r2SCANh gives monoclinic Sn7PdSr16O32 (P2/m, #10) an energy of formation of -2.56 eV/atom.
revTPSS predicts that tetragonal InNbRh2 (I4/mmm, #139) has an energy of formation of -0.48 eV/atom.
HSE06+D3 gives trigonal LiAs4S6I (P-31m, #162) a volume of 24.0 Å³/atom.
DFT-r2SCAN gives HfIr5Ga2 (I4/mmm) a volume of 14.6 Å³/atom.